First-principles data

1. ordered W0.5Mo0.5S2 in Cmm2, V_Mo: r2SCAN+rVV10 with HSE06 band edges (remark: further charges may be stable) unpaired electrons (charge 0) 0.00, unpaired electrons (charge -1) 1, unpaired electrons (charge -3) 1
2. CuGeSe7Y3 in P63, N_Se, 6c lattice site at (0.09, 0.57, 0.75) in reduced coordinates: r2SCAN with HSE06 band edges (remark: further charges may be stable) unpaired electrons (charge 0) 1, unpaired electrons (charge -1) 0.00
3. MgO5Se2 in Pbcn, Al_Mg: r2SCAN with HSE06 band edges unpaired electrons (charge +1) 0.00, unpaired electrons (charge 0) 1, unpaired electrons (charge -1) 0.00
4. O6Sc2Sr3 in I4/mmm, Zr_Sc: r2SCAN with HSE06 band edges (remark: further charges may be stable) unpaired electrons (charge +1) 0.00, unpaired electrons (charge 0) 1
5. chalcopyrite AgGaTe2, V_Ga: r2SCAN+rVV10 with HSE06 band edges (remark: further charges may be stable) unpaired electrons (charge 0) 1, unpaired electrons (charge -1) 2, unpaired electrons (charge -2) 1, unpaired electrons (charge -3) 0.00
6. high-temperature GeSe2, N_Se, Wyckoff position 4e at (0.43, 0.17, 0.4): r2SCAN+rVV10 with HSE06 band edges unpaired electrons (charge +1) 0.00, unpaired electrons (charge 0) 1, unpaired electrons (charge -1) 0.00
7. Cd2MgTe3 in Cc, Ni_Mg: r2SCAN+rVV10 with HSE06 band edges unpaired electrons (charge +1) 3, unpaired electrons (charge 0) 2, unpaired electrons (charge -1) 1
8. Al2CaO4 in P21/m, Al_i: r2SCAN with HSE06 band edges unpaired electrons (charge +3) 0.00, unpaired electrons (charge +2) 1, unpaired electrons (charge +1) 0.00, unpaired electrons (charge 0) 1, unpaired electrons (charge -1) 0.00
9. Al3Ge2O14SbSr3 in P321, N_O, at (x, y, z) = (0.16, 0.7, 0.33), Wyckoff 6g: r2SCAN with HSE06 band edges unpaired electrons (charge +3) 0.00, unpaired electrons (charge +2) 1, unpaired electrons (charge +1) 0.00, unpaired electrons (charge 0) 1, unpaired electrons (charge -1) 0.00
10. 24R-CSi, Al_C, position 3a, x/a = 0, y/b = 0, z/c = 0.24: r2SCAN with HSE06 band edges (remark: further charges may be stable) unpaired electrons (charge +3) 0.00, unpaired electrons (charge 0) 1, unpaired electrons (charge -1) 0.00
11. MoTe2 in P-6m2, I on Te's site, site 2h at 1/3 2/3 0.08: r2SCAN+rVV10 with HSE06 band edges unpaired electrons (charge +1) 0.00, unpaired electrons (charge 0) 1, unpaired electrons (charge -1) 2
12. AlMnSi in I4mm, Sb_Si: r2SCAN with HSE06 band edges (remark: further charges may be stable) unpaired electrons (charge +1) 0.00, unpaired electrons (charge 0) 1
13. AlGaS4Sr in P4/nbm, Mg_Al: r2SCAN with HSE06 band edges (remark: further charges may be stable) unpaired electrons (charge 0) 1, unpaired electrons (charge -1) 0.00
14. C10H10N2S6Zn in C2/c, V_Zn: r2SCAN+rVV10 with HSE06 band edges (remark: further charges may be stable) unpaired electrons (charge 0) 0.00, unpaired electrons (charge -1) 1, unpaired electrons (charge -2) 0.00
15. B4CaS7 in Pmn21, Fe_Ca: r2SCAN with HSE06 band edges unpaired electrons (charge 0) 4, unpaired electrons (charge -1) 3
16. stannite Cu2CdSnS4 in I-42m, Sn vacancy: r2SCAN with HSE06 band edges unpaired electrons (charge +2) 0.00, unpaired electrons (charge +1) 1, unpaired electrons (charge 0) 0.00, unpaired electrons (charge -1) 1, unpaired electrons (charge -2) 2
17. orthorhombic perovskite CaS3Zr, Zr_Ca: r2SCAN with HSE06 band edges (remark: further charges may be stable) unpaired electrons (charge +2) 0.00, unpaired electrons (charge +1) 1
18. ordered Mg0.5Cd0.5Se in P-4m2, Cd_i: r2SCAN+rVV10 with HSE06 band edges (remark: further charges may be stable) unpaired electrons (charge +2) 0.00, unpaired electrons (charge +1) 1, unpaired electrons (charge 0) 0.00
19. Ba3MgO9Sb2 in P63/mmc, V_Sb: r2SCAN with HSE06 band edges unpaired electrons (charge -4) 1, unpaired electrons (charge -5) 0.00
20. Ga2GeO5 in Cmcm, Ge on Ga's site: r2SCAN with HSE06 band edges (remark: further charges may be stable) unpaired electrons (charge +1) 0.00, unpaired electrons (charge 0) 1
21. Al2Ca2O9Sn2 in Pbcn, La_Ca: r2SCAN with HSE06 band edges (remark: further charges may be stable) unpaired electrons (charge +1) 0.00, unpaired electrons (charge 0) 1
22. YAM (Al2O9Y4), N_O, Wyckoff position 4e at (0.43, 0.24, 0.62): r2SCAN with HSE06 band edges unpaired electrons (charge +3) 0.00, unpaired electrons (charge +2) 1, unpaired electrons (charge +1) 0.00, unpaired electrons (charge 0) 1, unpaired electrons (charge -1) 0.00
23. chalcopyrite MgSb2Sn, O_Sb: r2SCAN+rVV10 with HSE06 band edges unpaired electrons (charge +1) 0.00, unpaired electrons (charge 0) 1, unpaired electrons (charge -1) 0.00
24. tetragonal S2Si in I-42d, Al_Si: r2SCAN with HSE06 band edges (remark: further charges may be stable) unpaired electrons (charge 0) 1, unpaired electrons (charge -1) 0.00
25. O9P2Ti2 in P-1, F_O, 2i site at (0.25, 1.0, 0.11): r2SCAN with HSE06 band edges (remark: further charges may be stable) unpaired electrons (charge +1) 0.00, unpaired electrons (charge 0) 1
26. o-N4Zr3, Zr_i: r2SCAN with HSE06 band edges unpaired electrons (charge +4) 0.00, unpaired electrons (charge +3) 1, unpaired electrons (charge +2) 0.00
27. chalcopyrite CuInSe2, Se_In: r2SCAN with HSE06 band edges unpaired electrons (charge +1) 0.00, unpaired electrons (charge 0) 1, unpaired electrons (charge -1) 0.00
28. Ti3GeO8 in C222, Al on Ge's site: r2SCAN with HSE06 band edges unpaired electrons (charge +2) 1, unpaired electrons (charge +1) 0.00, unpaired electrons (charge -1) 0.00
29. delafossite CuInO2 in R-3m, C_O: r2SCAN with HSE06 band edges (remark: further charges may be stable) unpaired electrons (charge 0) 2, unpaired electrons (charge -1) 1
30. orthorhombic AgInS2, In_i: r2SCAN with HSE06 band edges (remark: further charges may be stable) unpaired electrons (charge +3) 0.00, unpaired electrons (charge +2) 1, unpaired electrons (charge +1) 0.00
31. ZnRh2O4 in Fd-3m, O vacancy: r2SCAN with HSE06 band edges unpaired electrons (charge 0) 0.00, unpaired electrons (charge -1) 1, unpaired electrons (charge -2) 2
32. delafossite CuO2Rh in R-3m, V_Rh: r2SCAN with HSE06 band edges (remark: further charges may be stable) unpaired electrons (charge +1) 0.00, unpaired electrons (charge 0) 3, unpaired electrons (charge -1) 2, unpaired electrons (charge -2) 1, unpaired electrons (charge -3) 0.00